Computed values

When an O atom (bonded to 1 In and 2 Ga; 2.88 Å from the defect) at an O vacancy (charge 0; the missing O was bonded to 2 In, 1 Ga and 1 Zn; nearest metals Ga at 1.5 Å, Zn at 2.2 Å, In at 2.3 Å, In at 2.8 Å and Ga at 3.3 Å) in amorphous InGaZnO$_{4}$ generated with a cooling rate of 270 K/ps is calculated with LAK on r2SCAN geometries (remark: such values missed their lab check; a learned potential made the glass), the C_Q(¹⁷O) is 5.59 MHz.